Cu2TlSe2 in I4/mmm, (100) surface, 3.8 Å film by BLYP → work function 4.6 eV